Simulation summary

PBEsol gives NaLiH₂Se₂ (P1) an average high-frequency dielectric constant of 3.410 and a mean long-wavelength refractive index of 1.847.